DFT results

Within HSE06, Ru2I5Cl (space group Amm2) is found to have a theoretical band-gap energy of 0.80 eV.